rev-vdW-DF2 run on Q³ α-cristobalite SiO2(101) surface (4.9 SiOH nm⁻²), band of the Si-O stretch of O bonded to Hf and Si (mixed with the Hf-O stretch of O bonded to Hf and Si; one mode per cell) at the reacting site before the step O-HfCl3* + MeNH2 → O-HfCl2(NHMe)* + HCl (earlier: HfCl4 binds at O-H and loses Cl as HCl), 1.6 nm² cell finished: average length of the stretching bonds = 1.631 Å